Calculations on hexagonal MgCdZnSe3 (space group P6_3mc) with DFT (PBEsol) yield a lowest Γ-point phonon frequency excluding acoustic modes (imaginary reported as negative) of 22.04 1/cm.
Calculations on NiPt2Au9 (space group C2/m) (+1.5% biaxial strain in the (001) plane) with DFT (PBEsol) yield a lowest Γ-point phonon frequency excluding acoustic modes (imaginary reported as negative) of 47.03 1/cm.
With r2SCAN+D3(BJ), we obtain for triclinic TiZr2Se3S3 (space group P1) (remark: doubtful) an average electron effective mass of 0.58 m_0.
With OFR2, we obtain for hexagonal FeCo4Mn (space group P6/mmm) (uniaxial strain ε = -2.4% along [0001]) (remark: doubtful) a magnetization M of 0.68 Bohr magnetons per atom.
Calculations on Au2MgSiSe2Te2 (space group C2) (on the lattice of Au2CdSiSe2Te2) with DFT (PBEsol) yield a lowest Γ-point phonon frequency excluding acoustic modes (imaginary reported as negative) of 26.22 1/cm.
With DFT (r2SCAN), we obtain for orthorhombic FeAl2 (space group Fddd) a calculated band-gap energy of 0.36 eV.
With hybrid DFT (HSE06), we obtain for orthorhombic gallium monoxide (space group Imm2) (uniaxial strain ε = -0.5% along [010]) a calculated band-gap energy of 2.83 eV.
With DFT (PBEsol), we obtain for tetragonal Mn4HgSeTe4 (space group I-4) (remark: not the ground state) a cell volume per atom of 29.7 A^3/atom.
With DFT (PBEsol), we obtain for trigonal Mg5ZnTe6 (space group P31m) an E_form of -0.74 eV per atom.
With vdW-DF2, we obtain for cubic Al2LaCu (space group F-43m) (constrained to the Mg2LaCu lattice) a calculated band-gap energy of 0.00 eV.
With DFT (PBEsol), we obtain for cubic BaSrTiNbO6 (space group F-43m) a compression modulus of 183 GPa.
With GFN1-xTB (tight binding), we obtain for rhombohedral Al4PAs2Sb (space group R3m) (uniaxial strain ε = +1% along [0001]) a cell volume per atom of 22.4 A^3/atom.